Simulation summary

α-cristobalite SiO2(101) at a hydroxyl coverage of 4.9 nm⁻² (one OH per silanol Si), reaction Si-O-H* + Zr(NMe2)4 → Si-O-Zr(NMe2)3* + HNMe2 (next cycle's ligand exchange; following O-H* + SiCl4 → O-SiCl3* + HCl and then O-SiCl3* + H2O → O-SiCl2(OH)* + HCl and then O-SiCl2(OH)* + H2O → O-SiCl(OH)2* + HCl and then O-SiCl(OH)2* + H2O → O-Si(OH)3* + HCl; the grafted Si is bonded to one O of the surface), 1.63 nm² cell by HSE06-D3(BJ)//r2SCAN+rVV10 with a ωB97M-V cluster correction (remark: not checked against measurements) → adsorption energy E_ads of the reactant (negative = exothermic) -1.54 eV, reaction energy after byproduct desorption, relative to the separated reactants -1.48 eV, reaction energy ΔE from non-interacting reactants to adsorbed products, desorption not included -2.21 eV, energy change on desorption of the product molecule (adsorbed → gas) 0.73 eV
hydrogen-terminated Ge(111) surface, reaction GeCl2(g) + H* → GeHCl2* (insertion in a surface bond) at a surface Ge atom, 1.25 nm² cell by HSE06-D3(BJ)//r2SCAN+rVV10 with a ωB97M-V cluster correction (remark: not checked against measurements) → E_ads before reaction (negative = bound) -0.49 eV, reaction energy ΔE, separated reactants → product -1.11 eV